Q: What does HSE06 hybrid DFT give for Pd4AuSn in No. 5?
A: The E_f is -0.5 eV/atom.

Task: estimate the GGA-PBEsol result for Ti2ZnSb3 in P-4m2.
Answer: E_f -0.4 eV/atom

Task: estimate the GGA-PBEsol result for Ti3WAl2 in No. 164.
Answer: E_f -0.3 eV/atom

Q: What does BEEF-vdW give for AuGeTe4 in No. 12?
A: The E_f is 0.0 eV/atom.

Q: What does GGA-PBEsol give for SrNi2In2 in No. 139?
A: The E_f is -0.2 eV/atom.

Task: estimate the HSE06 hybrid DFT result for Ti2HfC3 in Immm.
Answer: E_f -1.0 eV/atom

Task: estimate the r2SCAN meta-GGA result for ordered Ga0.5Al0.5Bi in No. 122.
Answer: E_f 0.0 eV/atom

Task: estimate the MS-B86bl result for NaInZrF6 in No. 149.
Answer: E_f -3.0 eV/atom

Task: estimate the BEEF-vdW result for KNa2Au3SbP in R3m.
Answer: E_f -0.4 eV/atom

Task: estimate the GGA-PBEsol result for SrCu2Te2 in P-3m1.
Answer: E_f -0.6 eV/atom

Q: What does r2SCAN meta-GGA give for CuPt-ordered GaAlAs2 in R3m?
A: The E_f is -0.5 eV/atom.

Task: estimate the r2SCAN meta-GGA result for ordered CdBeS0.5Se1.5 in No. 156.
Answer: E_f -0.8 eV/atom

Task: estimate the DFT-LDA result for TaAgZn2 in P4mm.
Answer: E_f 0.0 eV/atom

Task: estimate the AM05 result for MgCd3Te3S in Cm.
Answer: E_f -0.6 eV/atom

Q: What does GGA-PBEsol give for Cs2SnBr4I2 in No. 139?
A: The E_f is -1.3 eV/atom.

Q: What does SOGGA11 give for Sc3PtZn2 in No. 164?
A: The E_f is -0.7 eV/atom.

Task: estimate the GGA-PBEsol result for Ba2TiPdO6 in No. 225.
Answer: E_f -2.4 eV/atom

Q: What does GGA-PBEsol give for MgCu2B2 in No. 139?
A: The E_f is 0.1 eV/atom.

Q: What does r2SCAN meta-GGA give for ZnIn3PTeSe3 in No. 1?
A: The E_f is -0.6 eV/atom.

Task: estimate the r2SCAN meta-GGA result for Pb5SSe2Te2 in R3m.
Answer: E_f -0.6 eV/atom

Task: estimate the RPA@r²SCAN result for Mo2Si in I4/mmm.
Answer: E_f -0.1 eV/atom

Task: estimate the GGA-PBEsol result for BaCaAuAs in No. 216.
Answer: E_f -0.9 eV/atom

Task: estimate the SCAN+rVV10 result for BaLu2O4 in No. 63 (remark: doubtful: it includes the strain energy of another functional's geometry).
Answer: E_f -3.6 eV/atom

Task: estimate the PET-OMat-S (machine-learned potential) result for NiCoAl in No. 63.
Answer: E_f -0.4 eV/atom

Q: What does MACE-MPA-0 (machine-learned potential) give for Hf2Ti2As in No. 164?
A: The E_f is -0.2 eV/atom.

Q: What does r²SCAN+D3(BJ) give for SrCaCd in No. 129?
A: The E_f is -0.2 eV/atom.

Q: What does r2SCAN meta-GGA give for YTiNO2 in I212121?
A: The E_f is -3.0 eV/atom.

Task: estimate the SCAN+rVV10 result for Ag2AuIn in No. 123.
Answer: E_f -0.1 eV/atom

Q: What does HSE06 hybrid DFT give for Ca2AuCu in No. 225?
A: The E_f is -0.4 eV/atom.

Task: estimate the HSE06 hybrid DFT result for VPdSi2 in No. 123 (remark: doubtful: it includes the strain energy of another functional's geometry).
Answer: E_f -0.3 eV/atom

Q: What does PET-OMAD-S (machine-learned potential) give for ordered HgSe0.5Te0.5 in No. 31?
A: The E_f is -0.2 eV/atom.

Task: estimate the PET-MAD-S 1.6 (machine-learned potential) result for Be2Zn2STe3 in Pmm2.
Answer: E_f -0.6 eV/atom